[HSE06+D3(BJ)] an O vacancy with 2 N in place of 2 O beside it near the interface of amorphous HfO2 on monolayer WSe2, 2.0 Å into the amorphous HfO2 from interface 1 (remark: one site in one model; the defect moves or rebonds away from this site; this method missed its lab check): isotropic N-14 hyperfine coupling of the atom with the most spin (charge state +1) = 15.2 MHz
[hybrid DFT (HSE06)] an O vacancy with added NH near the interface of amorphous Al2O3 on amorphous In3GaZn2O8, 0.4 Å into the amorphous In3GaZn2O8 from interface 1 (remark: one site in one model; the passivant doesn't stay bonded at the defect; its depth differs with its charge; this method missed its lab check): isotropic N-14 hyperfine coupling of the atom with the most spin (charge state +5) = 19.0 MHz
[hybrid DFT (HSE06)] V_Ga near the interface of SiO2 on the polar faces of GaN, d = 1.2 Å from interface 2 into GaN, (000-1) N-face of GaN abutting SiO2, NN: 4 N (remark: one site in one model; the defect moves or rebonds away from this site; this method missed its lab check): isotropic N-14 hyperfine coupling of the atom with the most spin (charge state -2) = 38.6 MHz
[hybrid DFT (HSE06)] Ga-site vacancy with H added, near the interface of pseudomorphic Al0.25Ga0.75N on GaN(0001), 4.2 Å into the Al0.25Ga0.75N from interface 1, the Ga face, (0001), of GaN against Al0.25Ga0.75N (remark: one site in one model; the defect moves or rebonds away from this site; this method missed its lab check): isotropic N-14 hyperfine coupling of the atom with the most spin (charge state +3) = 39.8 MHz